According to r2SCAN+rVV10, the band of the symmetric N-H stretch of weakly hydrogen-bonded NH2 bonded to Hf and Si (2 modes per cell) at the reacting site after the step N-H* + N-Hf(NH2)3* → (N)2Hf(NH2)2* + NH3 (earlier: HfCl4 binds at N-H and loses Cl as HCl, then NH3 replaces the grafted group's Cl with NH2, releasing HCl (three times)) on β-Si3N4(0001) (NH2: 6.0 nm⁻², NH: 6.0 nm⁻²) (1.5 nm² cell) (remark: such values missed their lab check in r2SCAN+rVV10; the product may have lower forms) has a harmonic wavenumber of the band's lowest mode of 3415 cm-1 and a harmonic wavenumber of the band's highest mode of 3431 cm-1.